Calculated properties

anosovite-type Ta$_{3}$N$_{5}$, Rh substitutional on Ta (Rh$_\text{Ta}$), occupying 8f with 6 N neighbours at an average 2.09 Å
functional: r2SCAN with HSE06 band edges
remark: such peaks were too low in GaN
emission maximum assuming radiative hole capture by a center of charge -2: 0.85 eV

rhombohedral Sb2Te3 (R-3m), Nb on Sb's site
functional: r2SCAN+rVV10 with HSE06 band edges
remark: an unsure finite-size correction; a charge may not be stable; such peaks were too low in GaN; this method missed its lab check on levels
emission maximum assuming radiative electron capture by a center of charge +1: 0.20 eV

Ga$_{7}$AlAs$_{8}$ (F$\bar{4}$3m), Mo substitutional on Ga (Mo$_\text{Ga}$), chemically ordered alloy, 4a site, 4 As neighbors, mean bond length 2.46 Å
functional: r2SCAN with HSE06 band edges
remark: a charge may not be stable; such peaks were too low in GaN
emission maximum assuming radiative hole capture by a center of charge 0: 0.89 eV

zinc blende BN, interstitial Pd atom (Pd$_\text{i}$)
functional: r2SCAN with HSE06 band edges
remark: a lower state may be missing; an unsure finite-size correction; such peaks were too low in GaN
emission maximum assuming radiative electron capture by a center of charge +2: 2.25 eV

Al$_{7}$BN$_{8}$ (Cm), Ba substitutional on Al (Ba$_\text{Al}$), alloy with ordered site occupancy, 4b crystallographic site with 4 adjacent nitrogen atoms, 1.90 Å away on average
functional: r2SCAN with HSE06 band edges + a polaron self-interaction correction
remark: a lower state may be missing; such peaks were too low in GaN; this method missed its lab check on levels
emission maximum assuming radiative electron capture by a center of charge 0: 2.56 eV

tetragonal PbTiO$_{3}$, Pt substitutional on Ti (Pt$_\text{Ti}$)
functional: r2SCAN with HSE06 band edges
remark: such peaks were too low in GaN
emission maximum assuming radiative hole capture by a center of charge -2: 0.62 eV

Mg$_{3}$CdTe$_{4}$ (P$\bar{4}$3m), Sc substitutional on Mg (Sc$_\text{Mg}$), chemically ordered alloy
functional: r2SCAN+rVV10 with HSE06 band edges + a polaron self-interaction correction
remark: such peaks were too low in GaN; this method missed its lab check on levels
emission maximum assuming radiative hole capture by a center of charge 0: 1.69 eV

α-TeO$_{2}$ (P4$_{1}$2$_{1}$2), Li substitutional on Te (Li$_\text{Te}$)
functional: r2SCAN with HSE06 band edges
remark: such peaks were too low in GaN
emission maximum assuming radiative electron capture by a center of charge -1: 0.85 eV